DFT results

* monoclinic Li$_2$PdO$_3$ (space group C2/m): r2SCAN average volume per atom 9 Å3/atom
* TiNb3O6 (space group R-3): r2SCAN average volume per atom 13 Å3/atom